First-principles data

## polar orthorhombic HfO2 (space group Pca2_1), C dopant on an O site paired with a C dopant on an O site, charge -1, at a 4-fold site of O, C1 symmetry, local vibrational mode: the highest of 2, mainly a stretch of C-C
r2SCAN results
fraction of the mode's kinetic energy on one of the two C atoms of the defect: 0.50
fraction of the mode's kinetic energy on the other of the two defect C atoms: 0.50

## GaN, Be dopant on a Ga site paired with an Al dopant on a Ga site, charge 0, Cs symmetry, local vibrational mode: the 8th highest of 8, in a phonon gap
r2SCAN results
mode kinetic energy fraction on the defect Al: 0.37
mode kinetic energy fraction on the defect Be: 0.09
normalized kinetic energy distribution (KED) weight in the mode for a neighboring N atom 1.91 Å away from the defect's Al: 0.06
vibration angle of the defect's Al atom with respect to the c-axis: 15 °

## zircon-type HfSiO4, P dopant on a Si site paired with a N dopant on an O site, charge +1, Cs symmetry, local vibrational mode: the only one
r2SCAN results
remark: may lie within the host's longitudinal optical band
mode kinetic energy fraction on the defect P: 0.26
fraction of the mode's kinetic energy on an O atom 1.54 Å from the defect's P (largest fraction among 3 such atoms): 0.19
KE(O)/KE(mode) for O at 1.54 Å from defect P (2nd highest ratio of 3 such atoms): 0.10
kinetic energy distribution (KED) fraction for the 3rd most contributing of 3 O atoms located 1.54 Å from the defect P: 0.10
mode kinetic energy fraction on the defect N: 0.05
vibration angle of the defect's P atom with respect to the c-axis: 15 °

## GaAs, interstitial Li atom paired with a Ga-on-As antisite defect, charge -1, C3v symmetry, local vibrational mode: the 2nd highest of 3, 2-fold degenerate
r2SCAN results
mode kinetic energy fraction on the defect Li: 0.85
fraction of the mode's kinetic energy on an As atom 2.55 Å from the defect's Li (largest fraction among 3 such atoms): 0.03
KE(As)/KE(mode) for As at 2.55 Å from defect Li (2nd highest ratio of 3 such atoms): 0.03
kinetic energy distribution (KED) fraction for the 3rd most contributing of 3 As atoms located 2.55 Å from the defect Li: 0.03

## α-quartz GeO2 (space group P3121), Hf on Ge's site next to Si on Ge's site, charge 0, C1 symmetry, local vibrational mode: the 4th highest of 9, mostly of atoms other than the defect's Si
r2SCAN results
remark: may lie within the host's longitudinal optical band
normalized kinetic energy distribution (KED) weight in the mode for a neighboring O atom 1.63 Å away from the defect's Si: 0.63
mode kinetic energy fraction on the defect Si: 0.09
normalized kinetic energy distribution (KED) weight in the mode for a neighboring O atom 1.64 Å away from the defect's Si: 0.09
normalized kinetic energy distribution (KED) weight in the mode for a neighboring O atom 1.61 Å away from the defect's Si: 0.03
normalized kinetic energy distribution (KED) weight in the mode for a neighboring O atom 1.62 Å away from the defect's Si: 0.03

## zincblende ZnS, vacancy on the Zn sublattice paired with an Al dopant on a Zn site, charge -1, Cs symmetry, local vibrational mode: the 2nd highest of 5 found about its light atoms
r2SCAN results
remark: the defect has a further local mode, which wasn't calculated
mode kinetic energy fraction on the defect Al: 0.57
fraction of the mode's kinetic energy on an S atom 2.29 Å from the defect's Al (larger fraction of 2 such atoms): 0.20
KE(S)/KE(mode) for S at 2.29 Å from defect Al (lower ratio of 2 such atoms): 0.16
vibration angle of the defect's Al atom from a ⟨110⟩ direction: 4 °

## zinc-blende AlAs (space group F-43m), Si on Al's site next to Te on As's site, charge 0, C3v symmetry, local vibrational mode: the 2nd highest of 3, mostly of atoms other than the defect's Si, 2-fold degenerate, in a phonon gap
r2SCAN results
mode kinetic energy fraction on the defect Si: 0.04

## 4H-SiC, interstitial F atom paired with a Be dopant on a Si site, 4H polytype, charge -1, C1 symmetry, local vibrational mode: the 2nd highest of 5
r2SCAN results
remark: may lie within the host's longitudinal optical band
kinetic energy fraction of the mode localized on a C neighbor at 1.87 Å from the defect Be: 0.36
kinetic energy fraction of the mode localized on a C neighbor at 1.84 Å from the defect Be: 0.08
mode kinetic energy fraction on the defect Be: 0.07
mode kinetic energy fraction on the defect F: 0.06
kinetic energy fraction of the mode localized on a C neighbor at 1.45 Å from the defect F: 0.05
kinetic energy fraction of the mode localized on a C neighbor at 1.80 Å from the defect Be: 0.03

## InP, interstitial H atom paired with a B dopant on an In site, charge -1, C3v symmetry, local vibrational mode: the 7th highest of 7 found about its light atoms, 2-fold degenerate, in a phonon gap
r2SCAN results
remark: the defect has a further local mode, which wasn't calculated
maximum kinetic energy distribution (KED) fraction among the 3 phosphorus atoms 2.07 Å from the defect's boron: 0.21
kinetic energy fraction of the mode localized on the 2nd largest contributor of the 3 P neighbors at 2.07 Å from the defect B: 0.21
3rd highest kinetic energy distribution (KED) fraction among the 3 phosphorus atoms 2.07 Å from the defect's boron: 0.20
mode kinetic energy fraction on the defect B: 0.12